Simulation summary

Crystal, Space group, Theory, Result
C6H14N4S2, P-1, r²SCAN+rVV10, minimum H–N interatomic distance 1.04 Å; minimum C–H interatomic distance 1.09 Å; minimum C–N interatomic distance 1.18 Å; minimum C–S interatomic distance 1.62 Å
SrYMn2O6, Pmn2_1, r²SCAN+U, minimum Mn–O interatomic distance 1.93 Å; minimum Y–O interatomic distance 2.30 Å; minimum Sr–O interatomic distance 2.44 Å
CoPdTe4, C2/m, r²SCAN+rVV10, minimum Co–Te interatomic distance 2.53 Å; minimum Pd–Te interatomic distance 2.68 Å
Mn2Pd3Ge, C2/m, r2SCAN, minimum Pd–Ge interatomic distance 2.65 Å; minimum Mn–Pd interatomic distance 2.67 Å
Ca2Au3Sn5, Cmc2_1, r2SCAN, minimum Au–Sn interatomic distance 2.75 Å; minimum Ca–Au interatomic distance 3.07 Å; minimum Ca–Sn interatomic distance 3.26 Å
MoRhP2, P6_3/mmc, r2SCAN, minimum Rh–P interatomic distance 2.41 Å; minimum Mo–P interatomic distance 2.47 Å
TlZn3GaO6, R3m, r2SCAN, minimum Ga–O interatomic distance 1.92 Å; minimum Zn–O interatomic distance 1.94 Å; minimum Tl–O interatomic distance 2.26 Å
LaRhPtAl2, P4/nmm, r2SCAN, minimum Rh–Al interatomic distance 2.47 Å; minimum Pt–Al interatomic distance 2.53 Å; minimum La–Rh interatomic distance 3.25 Å
BaSr, P6_3/mmc, r2SCAN, minimum Ba–Sr interatomic distance 4.42 Å
SrIr2Si2, Fddd, r2SCAN, minimum Ir–Si interatomic distance 2.33 Å; minimum Sr–Si interatomic distance 3.20 Å
C19H24N4O2, P1, r²SCAN+rVV10, minimum H–N interatomic distance 1.02 Å; minimum C–H interatomic distance 1.08 Å; minimum C–O interatomic distance 1.25 Å; C–C nearest-neighbor distance 1.39 Å
Ba2ZrSeS3, Immm, r²SCAN+rVV10, minimum Zr–S interatomic distance 2.48 Å; minimum Zr–Se interatomic distance 2.58 Å; minimum Ba–S interatomic distance 3.05 Å
Mg4Zn2Ga, R-3m, r2SCAN, minimum Mg–Zn interatomic distance 2.75 Å; minimum Mg–Ga interatomic distance 2.85 Å
YRuAl, Pbcm, r2SCAN, minimum Ru–Al interatomic distance 2.49 Å; minimum Y–Ru interatomic distance 2.83 Å
CsRbGeO2S, C2/m, r2SCAN, minimum Ge–O interatomic distance 1.72 Å; minimum Ge–S interatomic distance 2.16 Å; minimum Rb–O interatomic distance 2.86 Å; minimum Cs–O interatomic distance 3.15 Å
BaSr3Zn4, P4/mmm, r2SCAN, minimum Sr–Zn interatomic distance 3.37 Å; minimum Ba–Zn interatomic distance 3.45 Å
NaLa2WO6, P2_1/c, r²SCAN+U, minimum W–O interatomic distance 1.96 Å; minimum Na–O interatomic distance 2.30 Å; minimum La–O interatomic distance 2.36 Å
KCoO2, I-42d, r²SCAN+U, minimum Co–O interatomic distance 1.85 Å; minimum K–O interatomic distance 2.74 Å
Ag2AuGa8, C2/m, r2SCAN, Ga–Ga nearest-neighbor distance 2.58 Å; minimum Au–Ga interatomic distance 2.61 Å; minimum Ag–Ga interatomic distance 2.75 Å
Cs2LiAgSe2, Ibam, r²SCAN+rVV10, minimum Li–Se interatomic distance 2.67 Å; minimum Ag–Se interatomic distance 2.78 Å; minimum Cs–Se interatomic distance 3.55 Å
LiTl2CuSe4, I-4, r²SCAN+rVV10, minimum Cu–Se interatomic distance 2.39 Å; minimum Li–Se interatomic distance 2.51 Å; minimum Tl–Se interatomic distance 2.69 Å
Rb3Np3SnSe8, P2/m, r²SCAN+rVV10, minimum Sn–Se interatomic distance 2.76 Å; minimum Np–Se interatomic distance 2.84 Å; minimum Rb–Se interatomic distance 3.41 Å
Hf3CoBi, P2_1/m, r2SCAN, Co–Co nearest-neighbor distance 2.37 Å; minimum Hf–Co interatomic distance 2.43 Å; minimum Hf–Bi interatomic distance 2.98 Å
KPH2S2, C2/c, r2SCAN, minimum P–H interatomic distance 1.41 Å; minimum P–S interatomic distance 2.00 Å; minimum K–S interatomic distance 3.22 Å